1. ordered Sn0.25Si0.75 in P-4m2, at 0.5 GPa: r2SCAN relative volume change -0.626 %
2. Mg2Zn2S3Te in P3m1, at 2 GPa: HSE06 relative volume change -3.244 %
3. ordered In0.5Ga0.5N in R-3m, at 1.5 GPa: r2SCAN relative volume change -0.696 %
4. Au2AgZn in P4/mmm, at 12 GPa: r2SCAN relative volume change -7.239 %
5. SnGeSeTe in R3m, at 0.5 GPa: r2SCAN relative volume change -1.681 %
6. Ru2Ge3 in P-4c2, at 6 GPa: HSE06 relative volume change -2.901 %
7. Si2CGe in P-4m2, at 2.5 GPa: r2SCAN relative volume change -1.925 %
8. InBN2 in P-4m2, at 1.5 GPa: r2SCAN relative volume change -0.671 %
9. TiSiC2 in P63mc, at 20 GPa: r2SCAN relative volume change -8.672 %
10. B4N2PAs in P3m1, at 6 GPa: r2SCAN relative volume change -2.751 %
11. ZnSiN2 in R3m, at 9 GPa: r2SCAN relative volume change -4.230 %
12. Ga5P2As2Sb in R3m, at 6 GPa: r2SCAN relative volume change -6.860 %
13. AlTe in R3m, at 4 GPa: r2SCAN+D3(BJ) relative volume change -10.71 %
14. AlB5N6 in P3m1, at 5 GPa: r2SCAN relative volume change -1.431 %
15. GaAl2BN4 in I-42m, at 3 GPa: r2SCAN relative volume change -1.208 %
16. GaAl2N3 in I4/mmm, at 20 GPa: r2SCAN relative volume change -6.331 %